{"compound": "CsAc2CuTeS3", "space_group": "Cmcm", "system": "element: Cu", "method": "GGA-PBEsol", "lowest PBEsol frequency among zone-center optical phonons and cell-doubling modes [cm⁻¹]": -57}
{"compound": "CuKLa₂S₃Te", "space_group": "Cmcm, no. 63", "method": "GGA-PBEsol", "lowest PBEsol frequency among zone-center optical phonons and cell-doubling modes [cm⁻¹]": -7}
{"compound": "CsNaTe₃Th", "space_group": "Cmcm, no. 63", "system": "element: Cs", "method": "GGA-PBEsol", "lowest PBEsol frequency among zone-center optical phonons and cell-doubling modes [cm⁻¹]": 14}